Simulation summary

ZnIn2Se4 [I-4]
functional: r²SCANh
magnetization M: 0.00 Bohr magnetons per atom

BaLaTiO4 [P4/nmm]
functional: r2SCAN meta-GGA
ΔE$_{f}$: -3.34 eV/atom

CdMnOF$_{2}$ [I2$_{1}$2$_{1}$2$_{1}$]
functional: r2SCAN meta-GGA
magnetization M: 0.00 Bohr magnetons per atom

Li3TaS4 [P2/c]
functional: r2SCAN meta-GGA
calculated density: 4.00 g/cm3
decomposition energy (negative if stable): -60 meV/atom
cohesive energy (E$_{coh}$): 4.45 eV/atom

yttrium hafnate [Ama2]
functional: r2SCAN meta-GGA
magnetization M: 0.00 Bohr magnetons per atom

manganese diiodide [P6$_{3}$mc]
functional: r²SCAN+U
magnetization M: 0.00 Bohr magnetons per atom

Eu$_{2}$PdSi$_{3}$ [P6/mmm]
functional: r2SCAN meta-GGA
modulus of rigidity (G): 53 GPa
Young's modulus of elasticity: 128 GPa

BaPtSn3 [I4mm]
functional: anisotropic Eliashberg theory in PBEsol
anisotropic Eliashberg T$_{c}$: 0.0 K

Gd2NiRh [Fm-3m]
functional: r2SCAN meta-GGA
volume: 20.1 Å³/atom

Tl$_{2}$BaHgSe$_{4}$ [I222]
functional: r²SCAN+rVV10
volume: 27.8 Å³/atom

Mn5H2F8 [P42/mnm]
functional: a study of an altermagnet's splitting in HSE06 (with r²SCAN+U's k-mesh correction)
remark: from a coarse k-mesh
average altermagnetic spin splitting (HSE06): 0.158 eV

LaRe$_{2}$B$_{2}$ [Fddd]
functional: r2SCAN meta-GGA
ΔE$_{f}$: -0.24 eV/atom

Sr$_{2}$HfTiO$_{6}$ [Pc]
functional: r2SCAN meta-GGA
calculated density: 6.43 g/cm3
decomposition energy (negative if stable): 11 meV/atom
cohesive energy (E$_{coh}$): 6.71 eV/atom

MnOF [P4$_{1}$2$_{1}$2]
functional: HSE06 hybrid DFT
calculated energy band gap: 2.62 eV

VCl3 [Pmmn]
functional: r²SCAN+rVV10
calculated density: 2.79 g/cm3
cohesive energy (E$_{coh}$): 3.87 eV/atom
expt.: VCl3 (R-3): density = 2.87 g/cm³ (X-ray density), cohesive energy = 3.76 eV per atom (heats of formation)

Ba₄CeMn₃O₁₂ [R-3m, No. 166]
functional: r2SCAN meta-GGA
site magnetic moment (max.): 2.42 μ_B
spontaneous magnetization: 0.00 T
magnetic energy difference ΔE = E$_{other}$ − E$_{FM}$ (lowest-energy other order): -46 meV per magnetic atom

H$_{2}$Si$_{2}$CO$_{3}$ [C2]
functional: HSE06 hybrid DFT
ΔE$_{f}$: -1.74 eV/atom

cesium hexafluoroantimonate [Cmcm]
functional: GGA-PBE
magnetization M: 0.00 Bohr magnetons per atom

K$_{2}$CrReO$_{6}$ [P6$_{3}$mc]
functional: r²SCAN+U
volume: 13.1 Å³/atom

LaB2O4Cl [C2]
functional: r2SCAN meta-GGA
ΔE$_{f}$: -2.96 eV/atom

Ba$_{5}$La$_{3}$As$_{6}$ [P1]
functional: r2SCAN meta-GGA
volume: 32.7 Å³/atom

U$_{2}$C$_{2}$As [C2/m]
functional: r2SCAN meta-GGA
calculated density: 10.76 g/cm3
decomposition energy (negative if stable): -12 meV/atom
cohesive energy (E$_{coh}$): 6.45 eV/atom
N(E$_{F}$): 0.30 per eV per atom

Pt$_{2}$AuCd$_{3}$ [P4/mmm]
functional: r2SCAN meta-GGA
calculated density: 14.54 g/cm3
cohesive energy (E$_{coh}$): 3.33 eV/atom
N(E$_{F}$): 0.26 per eV per atom

LiCuMnSe$_{2}$ [P2/m]
functional: a test of r²SCAN's magnetic order (no splitting calculated)
average altermagnetic spin splitting (HSE06): 0.000 eV

LaMgIO$_{6}$ [P$\bar{3}$1c]
functional: GGA-PBE
calculated energy band gap: 2.88 eV

Y$_{4}$MnFe$_{3}$O$_{12}$ [P2$_{1}$/c]
functional: r2SCAN meta-GGA
magnetization M: 0.20 Bohr magnetons per atom

Cs2CaNiCl6 [P-6m2]
functional: r2SCAN meta-GGA
site magnetic moment (max.): 1.61 μ_B
spontaneous magnetization: 0.00 T
magnetic energy difference ΔE = E$_{other}$ − E$_{FM}$ (lowest-energy other order): -1 meV per magnetic atom

Cs2HfI6 [Fm-3m]
functional: DD-r²SCANH with spin-orbit coupling
calculated energy band gap: 3.71 eV

AgSnSbSe3 [P3m1]
functional: HSE06 hybrid DFT
calculated energy band gap: 0.20 eV

cubic RbNiF3 [Pm-3m]
functional: r²SCAN+U
ΔE$_{f}$: -2.65 eV/atom

lithium iron(III) oxide [I$\bar{4}$2d], element: Fe
functional: PBEsol+U+V
average Hubbard interaction ⟨U⟩ by the linear-response (LR) method: 5.99 eV
mean extended Hubbard parameter V for metal–ligand pairs (linear response): 1.29 eV
d-projected weight at the valence-band maximum (VBM) within PBEsol+U+V: 15 %

NaRhAs [I4/mmm]
functional: r2SCAN meta-GGA
ΔE$_{f}$: -0.53 eV/atom